First-principles data

TaNb2Sb (space group Ama2) by WC (remark: doubtful: it includes the strain energy of another functional's geometry) => mixing energy relative to Nb$_3$Sb and Ta$_3$Sb in the Pm$\bar{3}$n structure 0.126 meV atom⁻¹